Computed values

formula, symmetry, method, me* [m0]
ZrHf2GeO8, No. 111, DFT-PBEsol, 1.43